Q: What does r²SCAN+rVV10//rev-vdW-DF2 give for the elementary step CNH* → NH* + C* on NiAl(100) with Al termination (remark: not checked against measurements)?
A: The reaction energy relative to isolated adsorbed species, without coadsorbate interactions is -0.81 eV.

Q: What does rev-vdW-DF2 give for the reaction Al(CH3)* → Al* + CH3* on Al/Co-terminated CoAl(110) precovered with 7.7 Al(CH3) per nm² (A = 0.91 nm²) (remark: this method puts whole depositions too far uphill)?
A: The reaction energy relative to isolated adsorbed species, without coadsorbate interactions is 1.93 eV.

Q: What does r²SCAN+rVV10//rev-vdW-DF2 give for the reaction Al(Me-amd)(C2H5)* → Al(Me-amd)* + C2H5* on Al/Ru-terminated RuAl(110) (Me-amd: N,N'-dimethylacetamidinate) (remark: this method puts whole depositions too far uphill; the slab's lower magnetic state isn't used)?
A: The reaction energy relative to isolated adsorbed species, without coadsorbate interactions is -0.25 eV.

Q: What does optB88-vdW//rev-vdW-DF2 give for NH_ads → H_ads + N_ads on the (100) surface of rhodium (remark: not checked against measurements)?
A: The reaction energy relative to isolated adsorbed species, without coadsorbate interactions is 0.23 eV.

Task: estimate the PBE0-D3(BJ) on r²SCAN+rVV10 geometries result for the reaction Zn-O + HCl → Zn-Cl + H-O of one molecule with one Zn-O bond in amorphous-phase ZnSnO$_{3}$ (at one 2 Å bond picked for a low transition state and for a low product, with the attacked Zn bonded to 4 O, and the leaving O to 1 Zn and 2 Sn at angles of 102° and 117° to the bond) (remark: the same calculation in r2SCAN+rVV10 missed its lab check on reaction energies; a learned potential made the glass; other bonds change too; the search is unsure in glasses with a metal; the molecule falls apart with no barrier; includes a lasting rearrangement of the glass).
Answer: energy change on reaction, starting from the free gas and the gas-free glass (negative when favoured) -0.80 eV

Q: What does r²SCAN+rVV10 give for the etch step F2(g) → 2 F (together on the site's own Si), with the surface's Ge-Si and Si-H parted, and Ge-H formed (the first reaction of F2 near the Si-Ge dimer bond of (*Ge)2(*GeH)SiH) on Si0.5Ge0.5(100)-(2×1), with one H on each dimer atom (near the site: one Ge atom starts bonded to H at 1.54, Si at 2.40, Si at 2.41, Si at 2.44 Å, 1.22 nm² cell) (remark: not checked against measurements; one random arrangement of the alloy; other bonds change too)?
A: The reaction energy referenced to the separated reactants is -7.38 eV.

Task: estimate the RPBE//rev-vdW-DF2 result for N$_{2}$H$_{4}$(ads) → 2 NH$_{2}$(ads) on Mo(110) with 6.2 preadsorbed I atoms per nm² (A = 1.12 nm²) (remark: not checked against measurements).
Answer: reaction energy relative to isolated adsorbed species, without coadsorbate interactions -2.37 eV

Task: estimate the r²SCAN+rVV10 result for the ligand transfer F* + NbCl5 → Cl* + NbFCl4, which hands Cl to a top Ga atom (originally bonded to 3 F and 2 O) on (010) surface of fluorinated β-Ga$_{2}$O$_{3}$, 11.6 F atoms/nm² (cell area 1.37 nm²) (remark: not checked against measurements; the ligand ends on another atom; the surface is metastable, as it has a lower form).
Answer: ΔE$_{reaction}$, most strongly bound state found to noninteracting products 2.11 eV

Q: What does r²SCAN+rVV10//rev-vdW-DF2 give for CH$_{3}$CHCHC* → CH$_{3}$CCHC* + H* on Al/Cu-terminated θ-CuAl$_{2}$(101) (remark: not checked against measurements)?
A: The reaction energy relative to isolated adsorbed species, without coadsorbate interactions is -0.03 eV.

Q: What does optB88-vdW//rev-vdW-DF2 give for the elementary step AlCl$_{2}$* → AlCl* + Cl* on the Al/Cu-terminated η2-CuAl(001) surface, with cell axes ordered b < c < a (remark: this method puts whole depositions too far uphill)?
A: The reaction energy relative to isolated adsorbed species, without coadsorbate interactions is -0.07 eV.

Q: What does r²SCAN+rVV10//rev-vdW-DF2 give for ligand release Al(N(CH$_{3}$)$_{2}$)(CH$_{3}$O)* → Al(CH$_{3}$O)* + N(CH$_{3}$)$_{2}$* on the Al-terminated D023 ZrAl$_{3}$(110) slab (remark: this method puts whole depositions too far uphill)?
A: The reaction energy relative to isolated adsorbed species, without coadsorbate interactions is -0.02 eV.

Task: estimate the RPBE//r²SCAN+rVV10 result for the reaction O-Ta(NtBu)(NEt2)2* + H2O → O-Ta(NtBu)(NEt2)(OH)* + HNEt2 (co-reactant's ligand exchange; following O-H* + Ta(NtBu)(NEt2)3 → O-Ta(NtBu)(NEt2)2* + HNEt2; the grafted Ta is bonded to one O and two OH of the surface) on hydroxylated α-Al2O3(0001), with 15.3 bridging OH per nm² (1.37 nm² cell) (remark: not checked against measurements).
Answer: E$_{rxn}$ (non-interacting reactants to non-interacting products) -1.48 eV, final-state energy with the by-product desorbed, referenced to the isolated reactants (best site found) -1.79 eV and reaction energy ΔE from non-interacting reactants to adsorbed products, desorption not included 0.32 eV

Q: What does r²SCAN+rVV10//rev-vdW-DF2 give for the reaction SiH2Cl2* → SiH2Cl* + Cl* on Co/Si-terminated CoSi(100) precovered with 3.4 CO per nm² (1.17 nm² cell) (remark: not checked against measurements; the slab's lower magnetic state isn't used)?
A: The reaction energy relative to isolated adsorbed species, without coadsorbate interactions is -0.36 eV.

Q: What does rev-vdW-DF2//r²SCAN+rVV10 give for the reaction O-H* + O-Ti(OMe)3* → (O)2Ti(OMe)2* + MeOH (later ligand exchange; following O-H* + Ti(OMe)4 → O-Ti(OMe)3* + MeOH; the grafted Ti is bonded to one O and one OH of the surface) on hydroxylated anatase TiO$_{2}$(001) surface with a terminal OH density of 4.7 nm⁻² (surface supercell of 1.28 nm²) (remark: not checked against measurements; may be largely strain; other bonds change too)?
A: The E$_{rxn}$ to fully separated products is 1.10 eV and the energy of desorption of the gaseous product is 0.44 eV.

Q: What does rev-vdW-DF2 give for the surface reaction CH$_{4}$_ad → CH$_{3}$_ad + H_ad on Si-terminated NbSi$_{2}$(10$\bar{1}$2) in the presence of 3.9 coadsorbed Cl per nm² (A = 1.53 nm²) (remark: not checked against measurements)?
A: The reaction energy relative to isolated adsorbed species, without coadsorbate interactions is -0.12 eV.

Task: estimate the r²SCAN+rVV10//rev-vdW-DF2 result for the Hf(NH$_{3}$)Br$_{3}$*-to-Hf(HBr)(NH$_{2}$)Br$_{2}$* step over the Hf/N-terminated HfN(100) facet (remark: this method puts whole depositions too far uphill; a structure isn't fully relaxed; a bond is so stretched that an adsorbate may be little more than its pieces).
Answer: reaction energy relative to isolated adsorbed species, without coadsorbate interactions 1.07 eV

Task: estimate the PBE0-D3(BJ) on r²SCAN+rVV10 geometries result for the reaction La-O + CH3OH → La-OCH3 + H-O of one molecule with one La-O bond in amorphous-phase La$_{2}$Si$_{2}$O$_{7}$ (reaction at one typical 2.74 Å bond, where the attacked La has 7 O ligands and the departing O binds 4 La at 94°, 105° and 133° to that bond) (remark: the same calculation in r2SCAN+rVV10 missed its lab check on reaction energies; a learned potential made the glass; other bonds change too; the search is unsure in glasses with a metal).
Answer: energy change on reaction, starting from the free gas and the gas-free glass (negative when favoured) 0.45 eV

Q: What does rev-vdW-DF2//r²SCAN+rVV10 give for the ligand transfer F* + Al(NMe2)3 → NMe2* + AlF(NMe2)2, which hands NMe2 to the added Al atom (originally bonded to 5 F) on α-AlF$_{3}$(01$\bar{1}$2) with one extra AlF$_{3}$ formula unit (cell area 1.92 nm²) (remark: not checked against measurements; the product has a lower form)?
A: The energy of the separated products relative to the separated reactants is -0.05 eV.

Task: estimate the RPBE//rev-vdW-DF2 result for the surface reaction SiH$_{2}$I$_{2}$_ad → SiHI$_{2}$_ad + H_ad on Si-terminated Mo$_{3}$Si(110) in the presence of 8.9 coadsorbed Cl per nm² (A = 1.35 nm²) (remark: not checked against measurements; it may split as it lands; the surface itself rearranges).
Answer: reaction energy relative to isolated adsorbed species, without coadsorbate interactions 1.33 eV

Q: What does rev-vdW-DF2//r²SCAN+rVV10 give for the etch step (*C)3CH + NF2(g) → (*C)3C• + NHF2(g) (NF2• taking H) on diamond(111), with one H on each top C atom (0.88 nm² cell) (remark: not checked against measurements)?
A: The E$_{rxn}$ (non-interacting products minus non-interacting reactants) is 1.12 eV, the adsorbed product complex energy with respect to the isolated reactants is 0.66 eV and the desorption energy E$_{des}$ of the volatile product is 0.46 eV.

Task: estimate the RPBE//rev-vdW-DF2 result for the reaction Mo(Cp)* → Mo* + (Cp)* on Mo/Si-terminated tetragonal MoSi2(110) (remark: this method puts whole depositions too far uphill).
Answer: reaction energy relative to isolated adsorbed species, without coadsorbate interactions 2.26 eV

Q: What does HSE06-D3(BJ)//r²SCAN+rVV10 give for the reaction SiH3* + H* → SiH2* + H2(g) (elimination from an adsorbed fragment; the group's H leaves with the other site's H) at an atom of a step's edge and a top atom bonded to it (C-SiH3 and Si-H) on otherwise H-covered 4H-SiC(0001) with bilayer steps (2.62 nm² cell) (remark: not checked against measurements)?
A: The E$_{rxn}$ to fully separated products is 1.93 eV, the pre-desorption reaction energy (to adsorbed products) is 1.87 eV and the energy of desorption of the gaseous product is 0.06 eV.

Task: estimate the r²SCAN+rVV10 result for the etch step *TaOF2 + *F → TaOF3(g) (the Ta is an adatom, and takes F from the terrace) on Ta(110) with 7.3 F per nm² on its terrace (1.23 nm² cell) (remark: not checked against measurements).
Answer: energy of reaction with the products at infinite separation 3.45 eV, energy change of the surface reaction up to the adsorbed products, without desorption 0.51 eV, ΔE$_{des}$ of the gaseous product 2.93 eV, reaction energy to the adsorbed product in its lowest form found 0.02 eV and ΔE$_{des}$ of the volatile product from its most stable adsorbed configuration located 3.43 eV

Task: estimate the optB88-vdW//rev-vdW-DF2 result for HCHO* → CH$_{2}$* + O* on Ru(0001) precovered with 1.3 cod nm⁻² (1.59 nm² cell, cod: 1,5-cyclooctadiene) (remark: not checked against measurements).
Answer: reaction energy relative to isolated adsorbed species, without coadsorbate interactions -1.00 eV

Task: estimate the HSE06-D3(BJ)//r²SCAN+rVV10 result for the etch step F2(g) → 2 F (each on 1 Ga) (F2 breaking its F-F bond) on bare GaN(10-10) (0.99 nm² cell) (remark: not checked against measurements).
Answer: ΔE$_{rxn}$ from isolated reactants to product -5.62 eV

Task: estimate the r²SCAN+rVV10//rev-vdW-DF2 result for the dissociation of SiI$_{3}$N(C(CH$_{3}$)(NCH$_{3}$))(CH$_{3}$)* into Me-amd* and SiI$_{3}$* on Co/Si-terminated CoSi$_{2}$(110) (Me-amd: N,N'-dimethylacetamidinate) (remark: not checked against measurements; a lower, chelated state may have been missed).
Answer: reaction energy relative to isolated adsorbed species, without coadsorbate interactions -2.13 eV

Q: What does r²SCAN+rVV10//rev-vdW-DF2 give for cyclo[CH$_{2}$CHCHCHCHCH]* decomposition to C$_{6}$H$_{6}$* and adsorbed atomic hydrogen on the (100) surface of iridium (remark: not checked against measurements)?
A: The reaction energy relative to isolated adsorbed species, without coadsorbate interactions is -0.79 eV.

Q: What does RPBE//r²SCAN+rVV10 give for the etch step (*F)(*SbH)GaF2 → the surface without it + GaF3(g) (GaF3 leaving; once the site has reacted with 3 HF) on pristine GaSb(110) surface (cell area 1.58 nm²) (remark: not checked against measurements)?
A: The energy of reaction with the products at infinite separation is 0.86 eV.

Q: What does optB88-vdW//rev-vdW-DF2 give for cleavage of hydrogen from surface-bound CH$_{3}$C(CH$_{3}$)NH, with CH$_{3}$C(CH$_{3}$)N and H both staying adsorbed, on Ni$_{2}$Al$_{3}$(10$\bar{1}$1) terminated by aluminum (remark: not checked against measurements)?
A: The reaction energy relative to isolated adsorbed species, without coadsorbate interactions is -0.16 eV.

Task: estimate the RPBE//r²SCAN+rVV10 result for the reaction O-H* + O-Al(NMe2)2* → (O)2Al(NMe2)* + HNMe2 (later ligand exchange; following O-H* + Al(NMe2)3 → O-Al(NMe2)2* + HNMe2; the grafted Al is bonded to one O and one OH of the surface) on OH-functionalized amorphous SiO$_{2}$ (4.1 groups/nm²) (simulation cell of area 1.45 nm²) (remark: not checked against measurements; may be largely strain; one patch of a glass that a learned potential made).
Answer: energy of the separated products relative to the initial state 0.88 eV, energy of reaction to the adsorbed products, without desorption -0.22 eV and volatile by-product desorption energy 1.10 eV

Q: What does rev-vdW-DF2 give for the reaction NH* + O* → OH* + N* on Si/Ti-terminated C54-TiSi2(131) (axes a < b < c) (remark: not checked against measurements)?
A: The reaction energy relative to isolated adsorbed species, without coadsorbate interactions is 0.87 eV.

Task: estimate the optB88-vdW//rev-vdW-DF2 result for the surface reaction SiH$_{3}$F_ads → SiH$_{3}$_ads + F_ads on NiSi(010) terminated by both Ni and Si atoms (axis convention b < a < c) (remark: not checked against measurements; a pose with a barely broken bond is lower).
Answer: reaction energy relative to isolated adsorbed species, without coadsorbate interactions -0.50 eV